| compound | system | method | remark | d$_{min}$(N_ads-Ta_surf) [Å] |
|---|---|---|---|---|
| HNMe2 adsorbed on bare cubic TaN(100), distorted | associative (non-dissociative) adsorption at 0.65 nm⁻² | vdW-DF2 | the thin slab distorts; the surface is metastable, as it has a lower form | 2.43 |